First-principles data

Calculations on Ge on Hf's site near the interface of amorphous HfO2 on amorphous InGaZn4O7 (1.1 Å into the amorphous HfO2 from interface 1, at a site bonded to 5 O) with TASK (remark: one site in one model; one charge is only metastable; the glass itself may hold the carrier; includes a wider rearrangement of the stack; involves a charge at which the stack's own anions bond to each other; the same calculation in HSE06 missed its lab check) yield a thermodynamic charge-state transition energy (+2/0) measured from the valence band top of amorphous InGaZn4O7 of 0.04 eV.
With HSE06 on r2SCAN geometries, we obtain for an O atom (bonded to 1 In and 2 Ga; 3.13 Å from the defect) at interstitial H (charge -1; as H on metal; nearest metals In at 1.9 Å, In at 2.3 Å, Ga at 3.0 Å, Ga at 3.1 Å and In at 3.2 Å) in a-InGaO (In:Ga = 2:1) (remark: such values missed their lab check; a learned potential made the glass; usually not the lowest form at this charge) a ¹⁷O quadrupole coupling C_Q (eQV_zz/h) of 5.48 MHz.
Calculations on Pd on the La site in rhombohedral perovskite AlLaO3 with r2SCAN (remark: the spin is unsure) yield a Pd local moment for q = -1 (PAW sphere) of 1.28 μB and a Pd local moment for q = -2 (PAW sphere) of 0.83 μB.
With HISS, we obtain for an interstitial N atom adjacent to N on the C site in 4H-SiC (at the h site of C, total magnetic moment 1 μ_B for q = +1 and 0 μ_B for q = 0, metastable configuration for q = +1) (remark: such values missed their lab check) a vertical emission energy for radiative electron capture at charge state +1 of 2.62 eV and a vertical photoionization energy for hole emission from charge state +1 of 1.06 eV.
Calculations on an O atom (bonded to 1 In and 3 Zn; 2.73 Å from the defect) at an O vacancy (charge 0; the missing O was bonded to 1 In and 3 Zn; nearest metals Zn at 1.6 Å, In at 1.6 Å, Zn at 2.2 Å, Zn at 2.8 Å and In at 3.3 Å) in a-InZnO (In:Zn = 1:2) with HSE06 on r2SCAN geometries (remark: such values missed their lab check; a learned potential made the glass; it may ionize in a larger cell) yield a ¹⁷O quadrupole coupling C_Q (eQV_zz/h) of -3.62 MHz.
Calculations on boundary diffusion of P along the Σ5 (001) TGB in face-centered cubic Rh with RPBE (remark: the same calculation in r2SCAN missed its lab check) yield an energy of the segregated solute minus that at its most stable site in bulk Rh of -1.29 eV.
Calculations on the etch step (*O)2SiF2 + HF(g) + NH3(g) → (*O)SiF3 + *OH + NH3(g) (HF breaking the Si-O back bond, with NH3 as the proton's relay) on F-terminated α-quartz SiO2(0001) (9.7 F/nm²) (1.44 nm² surface cell) with HSE06-D3(BJ)//r2SCAN+rVV10 with a ωB97M-V cluster correction (remark: r2SCAN+rVV10 missed its lab check on barriers; a barrierless path may exist; a better way to the gas may need less; a higher saddle may lie on the way; the saddle covers only a later part of the step) yield an overall reaction barrier, taken as the greatest climb from any state to a later one on the energy profile including desorption of 0.77 eV.
Calculations on the etch step (*Ge)(*GeF)GeF2 + HF(g) → (*GeF)GeF3 + *GeH (HF breaking the Ge-Ge back bond; once the site has reacted with 1 F2) on slab of Ge(110) whose top-layer atoms are each capped with one F (1.36 nm² surface cell) with r2SCAN+rVV10 yield a Δμz per cell (surface with adsorbed products − initial surface, z pointing out of the surface) of -0.05 e Å.
Calculations on a bilayer of GaSe-type In2SSe (S-In-In-Se from the bottom) in AbbA CbbC stacking (sites lettered from the bottom, anions in capitals) with optB86b-vdW (remark: not checked against measurements) yield an electrostatic potential difference (vacuum above minus vacuum below) of 404.4 mV, an interlayer shear phonon frequency with the layers treated as rigid of 14.9 cm⁻¹ and an interlayer breathing mode frequency in the rigid-layer approximation of 23.6 cm⁻¹.
With r2SCAN on r2SCAN+rVV10 geometries, we obtain for an O atom (in C2HF3O2; bonded to C, and to Si of the surface) of reacted CF3COOH (inserted into a surface Si-N bond) on amorphous Si2N2O terminated with 1.7 NH2, 3.4 OH and 3.4 NH per nm² (θ = 0.85 nm⁻²) (remark: one small patch, and a learned potential made the glass; the surface is metastable, as it has a lower form; other products may be lower) a Bader charge on O in the ground state of -1.39 e, a Bader charge of O with the core hole (hole charge included) of -0.79 e and a change in adsorbate Bader electron population from the ground state to the core-hole state (overestimates electron transfer) of 0.32.
With LAK with a full core hole on r2SCAN geometries, we obtain for an O atom (of a hydroxyl; neighbours Ga at 1.91 Å (which has 4 O), In at 2.08 Å (5 O); H at 0.989 Å; 0.99 Å from the defect) at interstitial H (charge +1; as a hydroxyl; nearest metals Ga at 2.4 Å, Ga at 2.5 Å, In at 2.7 Å, Ga at 2.8 Å and In at 3.5 Å) in low-density amorphous InGaZnO4 (5.53 g/cm³) (remark: such values missed their lab check; a learned potential made the glass) a change in oxygen K-edge X-ray absorption onset energy from that of the same atom without the defect of 1.57 eV and an O K-edge XAS centroid shift vs. the same atom in the defect-free structure of 0.99 eV.
With DD-RSH-CAM, we obtain for Gd on Pb's site in rock-salt PbSe in Fm-3m (remark: a further charge may be stable; this method missed its lab check) a maximum stable charge state of 1 e and a lowest value of q among the stable charge states of 0.00 e.